First-principles data

We ran r2SCAN on Y₅MgZn₆ (space group Immm) and found that its plasma frequency is 3.16 eV, its RMS Fermi velocity is 3.84 ×10⁵ m/s, its electrical resistivity times electron MFP is 20.1 ×10⁻¹⁶ Ω m², its minimum plasma frequency is 3.01 eV, its maximum plasma frequency is 3.43 eV and its ρλ along the most favorable axis is 17.4 ×10⁻¹⁶ Ω m².